compound	symmetry	system	theory	remark	electron effective mass [m₀]
Al2LaLuO6	#164	-	WC	-	0.38
BaPbSnO4	Cmc21	-	GAM	doubtful	0.58
ScSb3Se4Te2	Cm	-1% uniaxial strain along [010]	mTASK	-	0.33
Ca3O14Sc3Sn2Ta	#150	under 3 GPa	DFT-r2SCAN	-	0.58
dimagnesium tricarbide (Mg2C3)	#58	+2% (001) biaxial strain	rSCAN	-	0.47
Ba3Nb2O9Sr	#164	uniaxial strain ∥ [11-20]: +1.2%	DFT-PBEsol	doubtful: the result may have an error that comes from the set-up or the analysis	0.91
KOsAlH6	P312	-	DFT-PBEsol	-	0.89
AlCsHg2Te4	#23	-	DFT-PBEsol	-	0.22